Computed values

Crystal; Space group; System; Method; Remark; Result
amorphous HfO2 with 6.7 OH per nm²; -; reaction MoOF4 → MoOF3* + F*, 1.19 nm² cell, gas at 10 Pa; transition-state theory on optB88-vdW//r2SCAN+rVV10; "r2SCAN+rVV10 missed its lab check on sticking probabilities; a higher saddle may lie on the way; includes a rearrangement of the surface; one patch of a glass that a learned potential made; other bonds change too; the adsorbed molecule has a nearly broken bond"; "Arrhenius activation energy at 250 °C, relative to the adsorbed state 0.91 eV; log10(k/s⁻¹) from the adsorbed state at 250 °C 5.0; log10(forward TOF / s⁻¹) at 250 °C, without the back reaction 4.2"
tetragonal P42/nmc ZrO2 with Gd substituting 6.25% of the cation sites and charge-compensating vacancies on 1.56% of the O sites; -; clamped to the polar phase's (111) plane at +1% biaxial strain, in its own lowest orientation, one quasi-random Zr30Gd2O63 cell; r2SCAN+rVV10; -; "mean Born charge of gadolinium 4.06 e; mean Born charge of zirconium 5.39 e; mean Born charge of oxygen -2.70 e"
α-cristobalite SiO2(101) with 4.9 single silanols per nm²; -; band of the scissor of SiH2 bonded to two O (one mode per cell) at the reacting site after the step O-SiH2I* + H2O → O-SiH2(OH)* + HI (earlier: SiH2I2 binds at O-H and loses I as HI), 1.6 nm² cell; r2SCAN+rVV10; "such values missed their lab check in r2SCAN+rVV10; the product may have lower forms"; vibrational frequency in the harmonic approximation 984 1/cm
low-density a-InGaZnO4 model with ρ = 4.75 g·cm⁻³; -; "Zn atom (neighbours O at 1.91, 1.92 and 1.95 Å; H at 1.77 Å; nearest metal Zn at 2.90 Å; 1.69 Å from the defect) at an O vacancy holding one H (charge -1; as H on metal; the missing O was bonded to 1 In and 3 Zn; nearest metals Zn at 1.7 Å, In at 2.0 Å, Zn at 2.3 Å, Zn at 3.1 Å and Zn at 3.2 Å)"; r2SCAN ΔSCF; "not checked against measurements; a learned potential made the glass; it may ionize in a larger cell; metals trap two of the electrons, and in HSE06 such forms are almost never as stable as charge +1; without the cell's charged background, about 0.2 eV higher per unit of positive charge"; Zn 2p XPS binding energy shift vs. the mean over Zn atoms in the defect-free film 0.10 eV
wurtzite ZnO; P63mc; S on O's site, neutral; PBEsol (partly with r2SCAN force constants) + T-matrix; not checked against measurements; phonon frequency at the scattering resonance 2.4 THz
surface reaction Al(CH3)2Cl(ads) + RhCl(CO)2(ads) → Al(CH3)2Cl2(ads) + Rh(CO)2(ads) on Al/Rh-terminated RhAl(110); -; -; r2SCAN+rVV10//rev-vdW-DF2; "the same calculation in rev-vdW-DF2 missed its lab check; close to its periodic image, so may depend on the cell's size; only an estimate, as no saddle converged; further bonds break past the saddle"; E_a relative to separately adsorbed reactants 0.71 eV
gaseous GaCl3(thf); -; name: trichloro(tetrahydrofuran)gallium; r2SCAN-D4//ωB97X-D3(BJ); not checked against measurements; "vertical ionization energy 10.00 eV; adiabatic IE 9.75 eV; EA (adiabatic, anion made up of loosely associated fragments) 1.13 eV; anion VDE (anion is a weakly bound complex of fragments) 3.49 eV"
gas-phase reaction RhCp(CO)(PMe3) → RhCp(PMe3) + CO; -; -; ωB97M(2)//PBE0-D3(BJ); "not checked against measurements; a ground state's spin is unsure"; bond dissociation enthalpy at 298 K 269.9 kJ/mol
non-crystalline In–Ga–Zn oxide with [In]:[Ga]:[Zn] = 1:1:2; -; "O atom (bonded to 2 In and 1 Zn; to 2 In and 2 Zn without the defect; 2.81 Å from the defect) at an O vacancy (charge +2; the missing O was bonded to 1 In, 1 Ga and 2 Zn; nearest metals Zn at 2.4 Å, In at 2.4 Å, Zn at 2.6 Å, Ga at 2.8 Å and Ga at 3.6 Å)"; r2SCAN; "such values missed their lab check; a learned potential made the glass; includes a lasting rearrangement of the glass"; "nuclear quadrupole coupling constant C_Q of ¹⁷O 4.76 MHz; asymmetry η_Q of the quadrupole coupling tensor 0.61"
dissociation of adsorbed CH3Cl into CH3* and Cl* on Al-terminated Al3Ta(110); -; -; rev-vdW-DF2; not checked against measurements; energy of reaction with all species adsorbed separately -1.78 eV
the Mo adatom on bcc Mo(310); -; in a larger cell of 156 sites, ideal cut; PBEsol; not checked against measurements; energy of formation, E_f, measured from the bulk 0.31 eV
electron-induced heterolytic cleavage PtCl(CO)2 → Pt(CO)2⁺ + Cl⁻ in the gas phase; -; -; ωB97M-V//ωB97X-D3(BJ); not checked against measurements; E_th (thermochemical, 0 K) 7.26 eV
β-Si3N4; P63/m; interstitial H next to interstitial O, charge 0, spin 1/2, about C1 symmetry, nucleus: N with 3 Si at 1.75 to 1.77 Å, 2.16 Å from the atom with the most spin; r2SCAN on HSE06 geometries; "this charge is never the stable one; in a test radical the isotropic part was over 25% off the all-electron value"; "isotropic part of the nitrogen-14 hyperfine tensor 26.3 MHz; dipolar hyperfine coupling T of ¹⁴N (A∥ = A_iso + 2T) 18.2 MHz"
CoCl2(10-14) with one added CoCl2 unit; -; reaction Co(CH3)2* → Co(CH3)2(g) at the added Co atom (originally bonded to 4 Cl), 1.49 nm² cell; RPBE//r2SCAN+rVV10; "not checked against measurements; another spin state is close in energy; its electronic state is in doubt"; energy cost of releasing the etch product from the surface into the gas phase 1.34 eV
complex formation equilibrium [Fe(H2O)6]³⁺ + C2O4²⁻ ⇄ [Fe(C2O4)(H2O)4]⁺ + 2 H2O in aqueous medium; -; ligand, in any protonation state: oxalate; LC-ωPBE-D3(BJ)/SMD//B3LYP-D4 with no outer waters; "the same calculation in ωB97M-V/SMD missed its lab check; the method's mean absolute error on like measurements is 8.8 log units"; log10 K_assoc at T = 25 °C 26.8
indium phosphide; -; Li at the In position, charge -2, no free-carrier scattering, 1e20 defects/cm³; HSE06 (partly with r2SCAN force constants) + T-matrix and Boltzmann transport; "the same calculation in r2SCAN missed its lab check on dopants that give free carriers; the change in the bonds probably reaches beyond the atoms calculated"; "⟨τ_ph-def⁻¹⟩ at 0.5 THz (mass difference only) 0.038 ns⁻¹; ⟨τ_ph-def⁻¹⟩ at 1 THz (mass difference only) 0.64 ns⁻¹; ⟨τ_ph-def⁻¹⟩ at 1.5 THz (mass difference only) 3.7 ns⁻¹; ⟨τ_ph-def⁻¹⟩ at 2 THz (mass difference only) 14 ns⁻¹; ⟨τ_ph-def⁻¹⟩ at 3 THz (mass difference only) 71 ns⁻¹"
pristine GaAs(110); -; "surface Ga atom (bonded to 3 As, and to S of the adsorbate; 0.4 Å below the adsorbate-free surface's top heavy atom) beside intact adsorbed EtSH, coverage 0.74 per nm²"; r2SCAN+rVV10; -; "length of the shortest gallium–arsenic bond 2.44 Å; longest Ga-As bond distance 2.45 Å; Ga–S bond length to the adsorbate 2.50 Å"
elementary step CH3CO* + * → CH3* + CO* on Pt(111); -; -; harmonic transition-state theory on optB88-vdW//rev-vdW-DF2; the same calculation in rev-vdW-DF2 missed its lab check on barriers; "decadic logarithm of the forward rate coefficient in s⁻¹ at 200 °C -0.8; decadic logarithm of the forward rate coefficient in s⁻¹ at 300 °C 1.7; decadic logarithm of the forward rate coefficient in s⁻¹ at 400 °C 3.4; log₁₀(k_−1/s⁻¹), reverse step, per site with θ = 1 for each reacting adsorbate, T = 300 °C -4.2"
alpha-alumina; #167; Al vacancy, charge -3, no free-carrier scattering, averaged over directions; HSE06 (partly with r2SCAN force constants) + T-matrix and Boltzmann transport; "the same calculation in r2SCAN missed its lab check on dopants that give free carriers; the defect's scattering is probably a little low; the change in the bonds probably reaches beyond the atoms calculated; a lower structure may have been missed; this charge state may not be the stable one"; "300 K lattice thermal conductivity at a defect density of 1E17 cm-3 37.3 W/m·K; κ_ph (T = 300 K, n_def = 1 × 10¹⁸ cm⁻³) 37.2 W/m·K; κ_lat(300 K) at a defect concentration of 1×10¹⁹ cm⁻³ 35.9 W/m·K; κ_latt(300 K) at a defect concentration of 1×10²⁰ cm⁻³ 28.3 W/m·K; κ_L at 300 K with 1 × 10²¹ defects/cm³ 14.7 W/m·K"
silicon; -; substitutional O, neutral, O relaxed off the site, like an interstitial beside a vacancy; r2SCAN + T-matrix and Boltzmann transport; this method missed its lab check; "defect concentration giving Δκ_L/κ_L,0 = −10% at 300 K 2e+18 cm⁻³; defect concentration giving Δκ_L/κ_L,0 = −50% at 300 K 3.3e+19 cm⁻³"
NH2 on the 0.25 ML hcp-O (2×2) precovered Ru(0001) surface; -; coverage 0.99 per nm², intact; r2SCAN+rVV10; -; "net atoms-in-molecules (Bader) charge on the adsorbate -0.30 e; work function shift upon adsorption -0.42 eV; absolute Hirshfeld spin moment of the adsorbate 0.00 μ_B"
4H-SiC; P63mc; Er on C's site, 4H polytype, quasi-cubic (k) C site, charge +3, Er relaxed off the site, like an interstitial beside a vacancy; PBEsol (partly with r2SCAN force constants) + T-matrix; "not checked against measurements; the defect's scattering is probably a little low; a weak resonance can come from the cell's size; from a small supercell, whose images affect the defect strongly; sensitive to a small gap between the defect's levels"; phonon frequency at the scattering resonance 2.5 THz
wurtzite-type AlN with magnesium substituted on 16.7% and vanadium on 8.33% of the cation sites; -; stress-free, one quasi-random Al36Mg8V4N48 cell, uniform polarization reversal through the layered hexagonal structure; r2SCAN; not checked against measurements; "transition-state energy for polarization switching, relative to the initial polar state 156.4 meV per formula unit; relative energy of the reversed state (initial state = 0, dopants not redistributed) 6.9 meV per formula unit; ferroelectric polarization P_s along c, half of the total reversal 2P_s 131.1 μC/cm2"
the gas-phase ion-pair formation e⁻ + AlMeBr2 → AlMeBr⁺ + Br⁻ + e⁻; -; -; ωB97M-V//ωB97X-D3(BJ); not checked against measurements; E_th (thermochemical, 0 K) 7.87 eV
Ta; Im-3m; Au on Ta's site at the coherent twin boundary on (112), after sliding sideways from the ideal structure; r2SCAN; not checked against measurements; segregation energy at the site closest to the fault plane (negative = bound) 0.042 eV
single gas-phase pair of neutral Ca and As atoms; -; lowest electronic state found; scalar-relativistic r2SCAN; -; "HOMO level at 0.2 Å separation -4.52 eV; HOMO level at 0.25 Å separation -5.24 eV; HOMO level at 0.3 Å separation -4.93 eV; HOMO level at 0.35 Å separation -4.68 eV; HOMO level at 0.4 Å separation -4.95 eV; HOMO level at 0.45 Å separation -4.38 eV"
IrAl; Pm-3m; free-standing 0.57 nm diameter [111] nanowire, 10 atoms per repeat, as Al5Ir5; RPBE on rescaled r2SCAN geometries; -; calculated E_g 0.08 eV
the gas-phase dissociative electron attachment e⁻ + InH3(PMe3) → InH2(PMe3) + H⁻; -; -; ωB97M-V//ωB97X-D3(BJ); not checked against measurements; E_th (thermochemical, 0 K) 2.39 eV
reaction Cu(hfac)(vtms)* → Cu(hfac)* + vtms* on Al-terminated θ-CuAl2(001) precovered with 5.5 CH3 per nm²; -; 1.83 nm² cell, hfac: hexafluoroacetylacetonate, vtms: vinyltrimethylsilane, SiC5H12; rev-vdW-DF2; "the saddle has no imaginary mode on a rigid slab; the surface itself rearranges; the layer rearranges into a higher form than its reference, and a lower one may exist; further bonds break past the saddle"; "length of the breaking Cu-C bond in the transition state 3.49 Å; ZPE(TS) − ZPE(reactant state) -0.06 eV"
sulfur at the coincidence-lattice interface of ruthenium (0001) with the titanium-terminated (111) face of TiN; -; one solute atom per 1.01 nm², matched at 16:13 surface cells, rotated by 13.9°, TiN strained by 0.3% and 0.3%; PBEsol; "the same calculation in r2SCAN missed its lab check; an idealized interface, with no sites tried inside the TiN; the conductor would break within itself first"; change in Griffith work of interfacial separation per solute atom (Rice-Wang, negative if embrittling), solute on the ruthenium fracture surface -2.68 eV
gas-phase ion-pair formation e⁻ + RhCp(CO)(OH2) → RhCp(CO)⁻ + H2O⁺ + e⁻; -; -; ωB97M-V//ωB97X-D3(BJ); not checked against measurements; E_th (thermochemical, 0 K) 11.77 eV
amorphous InZnO_x (In/Zn = 1/3); -; "O atom (neighbours Zn at 1.94 Å (which has 3 O), Zn at 1.95 Å (4 O), In at 2.10 Å (6 O), Zn at 2.16 Å (4 O); 2.48 Å from the defect) at interstitial H (charge -1; as H on metal; nearest metals Zn at 1.7 Å, Zn at 1.8 Å, Zn at 2.5 Å, Zn at 2.6 Å and Zn at 3.0 Å)"; HSE06 ΔSCF on r2SCAN geometries; "not checked against measurements; a learned potential made the glass; usually not the lowest form at this charge; includes a lasting rearrangement of the glass; without the cell's charged background, about 0.2 eV higher per unit of positive charge"; O 1s XPS binding energy shift vs. the mean over O atoms in the defect-free film -0.49 eV